Calculated properties

PBEsol run on tetragonal VW4Si3 [#140] finished: mean atomic volume = 13.8 A^3/atom
HSE06 run on orthorhombic CsK2CdF5 [#71] finished: mean atomic volume = 20.0 A^3/atom
r2SCAN run on trigonal Mg2ScPd2 [#164] finished: mean atomic volume = 19.5 A^3/atom
PET-OMat-S (machine-learned potential) run on tetragonal PdAuIn4 [#123] finished: mean atomic volume = 23.6 A^3/atom
r2SCAN run on monoclinic Sn4Ge6SiC [#8] finished: mean atomic volume = 24.0 A^3/atom
r2SCAN run on orthorhombic CrRh5 [#38] finished: mean atomic volume = 13.3 A^3/atom
r²SCAN+rVV10 run on tetragonal FePt5Zn4 [#123] finished: mean atomic volume = 13.9 A^3/atom
PET-OMat-S (machine-learned potential) run on tetragonal ordered Zr0.5Ti2.5Fe2Cu [#139] finished: mean atomic volume = 14.0 A^3/atom
PET-OMat-S (machine-learned potential) run on cubic In4Cu4Bi3Sb [#215] finished: mean atomic volume = 24.1 A^3/atom
r2SCAN run on monoclinic ordered Sc0.75In0.125Ga0.125N [#5] finished: mean atomic volume = 11.4 A^3/atom
HSE06 run on monoclinic CsTaP2O8 [#12] finished: mean atomic volume = 17.4 A^3/atom
AM05 run on tetragonal BaCa2PSb [#99] finished: mean atomic volume = 37.4 A^3/atom
r2SCAN run on orthorhombic CrPdAgAu [#47] finished: mean atomic volume = 16.2 A^3/atom
SevenNet-l3i5+D3(BJ) (machine-learned potential) run on KGeF3 [P21/m] finished: mean atomic volume = 18.2 A^3/atom
HSE06 run on Y5Ga4 [C2/m] finished: mean atomic volume = 25.0 A^3/atom
r2SCAN run on monoclinic Pt3Ge2Si2 [#12] finished: mean atomic volume = 16.6 A^3/atom